Computed values

Zn at the coincidence interface of Ir(111) with Si-terminated 3C-SiC(111) (one solute atom per 0.77 nm², matched at 4:3 surface cells, rotated by 30°, SiC strained by 1.9% and 1.9%) was studied in RPBE (remark: the same calculation in r2SCAN missed its lab check; an idealized interface, with no sites tried inside the SiC; the conductor would break within itself first; includes a transfer of charge that parted faces wouldn't have), where its effect of solute on work of separation, per solute atom, Rice-Wang (positive = cohesion-enhancing, negative = embrittling), SiC-side fracture surface carrying the solute equals -0.52 eV.
The etch step (*As)(*AsH)(*F)InF2 → the surface without it + InF3(g) (InF3 leaving; once the site has reacted with 3 HF) on pristine InAs(110) surface (cell area 1.57 nm²) was studied in HSE06-D3(BJ)//r2SCAN+rVV10 (remark: not checked against measurements; it's only for a move to another site; the saddle may be that of another motion), where its forward activation energy equals 0.73 eV, its energy barrier of the back reaction from an intermediate equals 0.64 eV and its effective activation energy Ea,eff (largest uphill climb from any state to a later one, desorption included) equals 2.54 eV.
Within G0W0@ωB97X-D3(BJ)//ωB97X-D3(BJ), gaseous IrCl3(OH) (name: trichloro(hydroxo)iridium) (remark: not checked against measurements) is found to have an electron binding energy of occupied level 25, numbered downward from the highest with degenerate levels taken together of 17.9 eV, an electron binding energy of occupied level 26, numbered downward from the highest with degenerate levels taken together of 18.4 eV, an electron binding energy of occupied level 27, numbered downward from the highest with degenerate levels taken together of 25.2 eV, an electron binding energy of occupied level 28, numbered downward from the highest with degenerate levels taken together of 25.8 eV, an electron binding energy of occupied level 29, numbered downward from the highest with degenerate levels taken together of 31.1 eV and an electron binding energy of occupied level 30, numbered downward from the highest with degenerate levels taken together of 31.8 eV.
the transition state of the gas-phase protolysis WOF4 + HBr → WOBrF3 + HF (singlet path) was studied in ωB97X-D3(BJ), where its magnitude of the imaginary wavenumber equals 419 cm^-1 and its q_Hirshfeld (first reactant fragment) equals 0.02 e.
the gas-phase dissociative ionization e⁻ + PMe2(OtBu) → PMe2⁺ + OtBu + 2 e⁻ was studied in CCSD(T)//ωB97X-D3(BJ) (remark: not checked against measurements), where its thermochemical threshold Eth(0 K) equals 11.68 eV.
An In atom (bonded to 6 O; 3.64 Å from the defect) at an O vacancy with one H 3.4 Å away (charge -1; as H on metal; the missing O was bonded to 3 In and 1 Zn; the metals nearest to the vacant site are In at 1.7 Å, Zn at 2.0 Å, Zn at 2.2 Å, Zn at 2.7 Å and Zn at 3.0 Å) in amorphous In-Zn oxide (In:Zn = 1:3) was studied in HSE06 on r2SCAN geometries (remark: such values missed their lab check, which had only other elements; a learned potential made the glass; it may ionize in a larger cell; metals trap two of the electrons, and in HSE06 such forms are almost never as stable as charge +1), where its ¹¹⁵In nuclear quadrupole coupling constant (C_Q) equals 320 MHz.
interstitial H near the interface of amorphous Al2O3 on ZnO(11-20) (d = 1.8 Å from interface 1 into a-Al2O3, bonding: 1 O (q = +1), 1 Al (q = -1)) was studied in HSE06 (remark: one site in one model; shallow levels aren't counted), where its sole stable charge state within the ZnO band gap equals 1 e.
the aqueous cleavage of the Ga-Sb bond of GaCl2(H2O)-SbH2 (a cluster model of GaSb) by acid hydrolysis with H3O⁺ (3 further explicit waters, etchant at 1 mol/L, hydrolysis) was studied in LC-ωPBE-D3(BJ)/SMD//B3LYP-D4 (remark: this method missed its lab check; the vibrations don't confirm a saddle; includes the metal's uptake of water; the metal may hold too few waters), where its ΔG of TS2 vs. separated reactants (Ga–Sb cleavage, 25 °C) equals 44.7 kJ mol⁻¹.
Within ωB97M(2) with measured sublimation enthalpies and rev-vdW-DF2's formation energy of the solid, the reaction CoCp2(g) + Si2H6(g) → CoSi2(s) + 5 C2H2(g) + 3 H2(g) (remark: the same calculation in ωB97M-V missed its lab check) is found to have a reaction enthalpy at 298 K of 8.31 eV.
Interstitial O in NbSi2 (P6222) (most stable site, O next to 2 Si) was studied in r2SCAN, where its net Bader charge of oxygen equals -1.72 e and its O Bader volume equals 9.9 Å^3.
A Zn atom (bonded to 4 O; 2.61 Å from the defect) at interstitial H (charge +1; as a hydroxyl; nearest metals Ga at 2.4 Å, In at 2.5 Å, Zn at 2.6 Å, Zn at 2.7 Å and In at 3.2 Å) in amorphous 2:1:3 indium-gallium-zinc oxide was studied in HSE06 on r2SCAN geometries (remark: such values missed their lab check; a learned potential made the glass; includes a lasting rearrangement of the glass), where its nuclear quadrupole coupling constant C_Q of ⁶⁷Zn equals -17.5 MHz.
The W_Ru-N_i pair in ruthenium (Ru) (P63/mmc, no. 194) (4.56 Å pair in a 96-site cell, 1 host atom common to both first shells, N–Ru coordination number 6) was studied in r2SCAN (remark: not checked against measurements; may not be converged with the k-mesh), where its binding energy (positive for attraction) equals 0.011 eV.
rutile TiO2 with 1 La for Ti and 1 Ta for Ti in 8 formula units (lowest arrangement found, stress-free, space group P1, the ideal rutile cell's axes a ≤ b) was studied in r2SCAN+rVV10 (remark: this method missed its lab check; the rutile cell is partly reconstructed; the cell is polar, so this may be a frozen ferroelectric's response; undoped rutile TiO2 comes out much too soft), where its Δε_soft/ε_ion along b equals 0.15.
a free-standing (011) slab of polar orthorhombic (Pca21) Hf0.5Zr0.5O2 with 8 cation layers (1:1 replacement of O with NH on both faces, 1 per face per 37 Å² cell, Hf and Zr occupying alternate planes, polar along c) was studied in r2SCAN+rVV10 (remark: not checked against measurements; it may have no barrier to the lower form; only metastable), where its effective coordination number in cation layer 7, counted from the positively polarized surface equals 6.5 and its effective coordination number in cation layer 8, counted from the positively polarized surface equals 5.2.
One triplet O2 molecule in borosilicate glass with an atomic ratio B:Si = 4:15 (modeled as Si30B8O72) was studied in PBE0-D3(BJ) on r2SCAN+rVV10 geometries (remark: not checked against measurements; the glass is a bond-switching model; the search can miss sites where the gas takes an electron or reacts), where its overall permeation barrier along the optimal minimum-energy path (MEP) through the glass, referenced to the isolated gas species (5-cell median) equals 0.72 eV and its overall diffusion barrier along the optimal minimum-energy path (MEP) through the glass, referenced to the lowest-energy site (5-cell median) equals 0.94 eV.
Within RPBE on r2SCAN geometries, the recoil ejection of Hf from the surface of initially bare monoclinic HfO2(-111), then modified (O replaced by 2 F: 3.1 per nm²) (kick along the outward normal to the Hf atom, which has 4 Hf-O and 3 Hf-F bonds to the surface and lies 1.78 Å below the highest atom, 1.31 nm² cell at 0 K) (remark: not checked against measurements) is found to have an unrelaxed binding energy of Hf (cost of removal as a neutral atom, all atoms fixed) of 23.42 eV.
Within r2SCAN+rVV10//rev-vdW-DF2, AlH3(N(CH3)3) adsorbed on Al-terminated θ-CuAl2(001) precovered with 3.3 (Cp) per nm² (A = 1.83 nm²) (remark: the same calculation in rev-vdW-DF2 missed its lab check on clean surfaces; the surface itself rearranges; an adsorbed state may be short-lived; the search may have missed a lower arrangement of the layer) is found to have an adsorption energy E_ads (negative = bound) of -1.05 eV.
A struck In lattice atom in As2 Ga1 In1 (ZB with CuAu ordering, 4 As nearest neighbours, 144-atom cell, 0 K, PKA direction [1 0.68 -0.52], 62° off the nearest-neighbour bond, straight-line miss distance 1.3 Å at the As atom 4.7 Å ahead, single run at 10.9 eV) was studied in r2SCAN molecular dynamics, where its minimum Ga–In pair separation r_min attained in the simulation box equals 2.60 angstrom and its minimum In–In pair separation r_min attained in the simulation box equals 2.47 angstrom.
interstitial C at the coincidence interface of B20 CoSi(001) with TiN(001) (area per solute 0.77 nm², supercell with 4:9 surface cells, rotation angle 0°, in-plane strains in TiN of -2.4% and -2.4%) was studied in RPBE (remark: not checked against measurements; an idealized interface, with no sites tried inside the TiN; the interface was relaxed in a higher electronic state), where its ground-state-site segregation energy from an interstitial site in bulk CoSi (negative if energetically favourable) equals -2.75 eV.
Ca-Hf co-doped h-BN-like AlN (8.33% Ca, 8.33% Hf of cation sites), constrained to be planar (wz (0001) in-plane lattice, ε∥ = +1%, 1 SQS, Al40Ca4Hf4N48) was studied in HSE06 on r2SCAN+rVV10 geometries (remark: not checked against measurements), where its film energy relative to the wurtzite-type film equals 297.4 meV per formula unit.
isolated Pd_ad on pseudomorphic Pd_2ML/Mo(110) was studied in r2SCAN+rVV10 (remark: the adatom is partly embedded, or the surface buckles under it; probably depends on the cell's size; the added element's arrangement is assumed), where its shortest interatomic distance to Pd at the equilibrium adsorption site (lowest in energy) equals 2.58 angstrom, its vertical distance above the outermost atom of the clean surface, at the minimum-energy site equals 1.72 angstrom, its atoms-in-molecules (AIM) charge at the lowest-energy site equals 0.01 e and its unsigned Hirshfeld spin moment of the adatom in its ground-state adsorption site equals 0.00 μ_B.
Within r2SCAN+rVV10, the reaction Sn(NH2)* + 3 F* → Sn vacancy + SnF3(NH2)(g) at a top Sn atom (originally bonded to 5 O and 1 F) on fluorinated (110) surface of rutile SnO2 bearing 9.3 F atoms per nm² (cell area 1.29 nm²) (remark: not checked against measurements; a state may be metastable; sensitive to the slab's thickness) is found to have an etch product desorption energy of 5.93 eV.
Within r2SCAN, Zn hopping between interstitial positions in hafnium diboride (HfB2) (P6/mmm, no. 191) is found to have a net Bader charge of the Zn atom in the transition state of -0.39 e, a Zn magnetic moment at the saddle point of 0 μ_B, a defect relaxation volume in the saddle-point configuration of 21.0 Å^3, a nearest zinc-boron distance at the transition state of 1.76 angstrom and a nearest zinc-hafnium distance at the transition state of 2.27 angstrom.
The etch step (*O)3SiF + HF(g) + HF(g) → (*O)2SiF2 + *OH + HF(g) (HF breaking the Si-O back bond, with a second HF as the proton's relay) on α-quartz SiO2 (10-10) slab, vicinal silanol coverage 7.6 nm⁻² (in-plane cell area of 1.31 nm²) was studied in HSE06-D3(BJ)//r2SCAN+rVV10 with a ωB97M-V cluster correction (remark: not checked against measurements; a better way to the gas may need less; the reference surface relaxed to a lower form), where its desorption energy of the gas-phase product equals 0.25 eV.